Simulation summary

HSE06 on r2SCAN geometries gives an In atom (bonded to 6 O; 3.32 Å from the defect) at interstitial H (charge -1; as H on metal; nearest metals In at 1.9 Å, Zn at 1.9 Å, In at 2.3 Å, Ga at 3.1 Å and In at 3.3 Å) in amorphous InGaZnO$_4$ with a low mass density of 4.75 g cm⁻³ (remark: such values missed their lab check, which had only other elements; a learned potential made the glass; usually not the lowest form at this charge; includes a lasting rearrangement of the glass) a ¹¹⁵In nuclear quadrupole coupling constant (C_Q) of -143 MHz.